compound  space group  system  theory  remark  result
CdO (100) (Fm$\bar{3}$m) grown on ZnO (10$\bar{1}$0) (P6$_3$mc)  -  -  r2SCAN+rVV10 with HSE06 band edges  -  VBM of CdO relative to ZnO -0.0243 eV; CBM of CdO relative to ZnO -1.67 eV
Pd$_{13}$Te$_3$ (100) (Fd$\bar{3}$m)/Rb$_2$P$_3$ (011) (Fmmm) junction  -  -  r2SCAN+rVV10  this method failed a lab check: work of separation  work of separation (WoS) 1.84 J m⁻²
Ba$_5$As$_3$Br  P6$_3$/mcm  -  r2SCAN+rVV10  -  volume per atom 34 Å3/atom
ZrTa$_2$C$_2$  Immm  (103) surface  DFT (r2SCAN)  -  vacuum work function 3.9 eV
Mg$_3$Zn$_2$In$_5$N$_5$S$_5$  Pmc2$_1$  -  DFT (r2SCAN)  -  net spin moment 0.0 Bohr magnetons per atom
BaS (100) (Fm$\bar{3}$m) grown on MgO (100) (Fm$\bar{3}$m)  -  -  r2SCAN+rVV10 with HSE06 band edges  -  VBM of BaS relative to MgO 1.31 eV; CBM of BaS relative to MgO -2.32 eV
BaF$_2$ (110) (Fm$\bar{3}$m)/RbSmSe$_2$ (10$\bar{1}$4) (R$\bar{3}$m) junction, fit 2  -  -  r2SCAN+rVV10  -  work of separation (WoS) 0.643 J m⁻²; shortest interatomic distance across the interface 2.36 Å; interface dipole barrier -1.88 eV
MoSe$_2$ (0001) (P6$_3$/mmc) grown on Ag$_2$ZnSnS$_4$ (001) (I$\bar{4}$2m)  -  -  r2SCAN+rVV10 with HSE06 band edges  -  VBM of MoSe$_2$ relative to Ag$_2$ZnSnS$_4$ -0.0969 eV; CBM of MoSe$_2$ relative to Ag$_2$ZnSnS$_4$ -0.0205 eV